formula & system & functional & remark & rms width of the whole ESR spectrum from In, Ga and H hyperfine coupling [mT] & standard deviation of the complete electron paramagnetic resonance line shape from hyperfine coupling to all indium, gallium and hydrogen nuclei but the single largest contributor [mT] & fractional spin participation ratio in a supercell of approximately 170 atoms \\
\hline
InGaZnO4 in a low-density amorphous state at 5.24 g/cm³ & O vacancy (charge +1; the missing O was bonded to 2 In and 2 Zn; nearest metals In at 1.8 Å, In at 2.1 Å, Zn at 2.2 Å, Zn at 2.3 Å and Ga at 3.4 Å) & r²SCAN & not checked against measurements; a learned potential made the glass; this form is never the stable one in HSE06 & 333.2 & 18.9 & 0.045 \\